Calculated properties

At the PBEsol level, ordered Hf0.5Zr0.5O2 in P-4m2, no. 115 (biaxial ε_∥ = +0.5%, (001) plane) shows a mean atomic volume of 11.0 Å3/atom.